Calculated properties

1. OH_ads → H_ads + O_ads on RuAl(100), Al-terminated: rev-vdW-DF2 O-H distance in the transition state (breaking bond) 1.38 Å, magnitude of the transition state's imaginary frequency (rigid slab) 1240 cm-1, net Bader charge on the adsorbate in the transition state -1.48 e, zero-point correction to the forward barrier -0.17 eV
2. CH3OH* → CH3O* + H* on Mo(110) precovered with 7.1 F/nm², lateral cell area: 1.12 nm²: rev-vdW-DF2 (remark: the barrier may be too high, as the path starts above the reactants' lowest state; the layer rearranges into a higher form than its reference, and a lower one may exist) O-H distance in the transition state (breaking bond) 1.20 Å, magnitude of the transition state's imaginary frequency (rigid slab) 1175 cm-1, net Bader charge on the adsorbate in the transition state -0.28 e, zero-point correction to the forward barrier -0.20 eV
3. the reaction Hacac* → acac* + H* on Si-terminated IrSi(011) (axes b < a < c), Hacac: acetylacetone (enol), acac: acetylacetonate: rev-vdW-DF2 O-H distance in the transition state (breaking bond) 1.26 Å, magnitude of the transition state's imaginary frequency (rigid slab) 813 cm-1, net Bader charge on the adsorbate in the transition state -1.10 e, zero-point correction to the forward barrier -0.17 eV
4. H2O* + I* → HI* + OH* step on the (100) surface of CoSi with mixed Co/Si termination: rev-vdW-DF2 O-H distance in the transition state (breaking bond) 2.79 Å, H-I distance in the transition state (forming bond) 1.65 Å, magnitude of the transition state's imaginary frequency (rigid slab) 50 cm-1, net Bader charge on the adsorbate in the transition state -0.69 e, zero-point correction to the forward barrier -0.15 eV